[PBEsol] KNa5Sb2O8 (P2): mean interatomic distance between potassium and its 2 nearest neighbouring atoms = 2.504 angstrom, mean interatomic distance between sodium and its 2 nearest neighbouring atoms = 2.330 angstrom